Calculated properties

strontium cobalt aluminum oxide (Sr₂CoAl₃O₈) [P2₁]
functional: PBE+U
max. atomic spin moment m_s: 3.040 μ_B

Ta-Nb-Al compound TaNbAl₆ [Cmmm]
functional: LAK
density of states within about 0.2 eV of the Fermi energy: 0.116 states/eV per atom

delafossite ScCuO₂ [R-3m], at 1.5 GPa
functional: r2SCAN meta-GGA
average electron effective mass: 0.69 m_0

cobalt indium germanide (Co₄InGe₃) [R3]
functional: r2SCAN meta-GGA
remark: doubtful: it includes the strain energy of another functional's geometry
formation energy: 0.0 eV atom⁻¹